Computed values

O vacancy with added H near the amorphous Al2O3/amorphous InGaZn4O7 interface, in the amorphous Al2O3, 0.7 Å away from interface 1; HISS (remark: one site in one model; a metastable level in HSE06; the passivant doesn't stay bonded at the defect; includes a wider rearrangement of the stack; its depth differs with its charge; the same calculation in HSE06 missed its lab check); transition level above valence band of amorphous InGaZn4O7 (+2/+1): 1.58 eV
near-interface oxygen vacancy in a-HfO2/a-InGaZn4O7, layer: amorphous InGaZn4O7, distance from interface 2: 2.9 Å, bonded atoms: 1 Ga + 3 Zn; HISS (remark: one site in one model; a metastable level in HSE06; the glass itself may hold the carrier; the same calculation in HSE06 missed its lab check); transition level above valence band of amorphous InGaZn4O7 (+1/0): 3.39 eV